Calculated properties

Li₂BaTe₂ [I4/mmm, #139] was studied in DFT (r2SCAN), where its total magnetic moment per atom equals 0.00 Bohr magnetons per atom.
Hf₃AlN [Cmcm, #63] was studied in r2SCAN+rVV10, where its total magnetic moment per atom equals 0.00 Bohr magnetons per atom.
MnFe₇ [R-3m, #166] was studied in DFT (r2SCAN), where its total magnetic moment per atom equals 2.78 Bohr magnetons per atom.
Within DFT (r2SCAN), Ni₅AlSe [P4/mmm, #123] is found to have a total magnetic moment per atom of 0.00 Bohr magnetons per atom.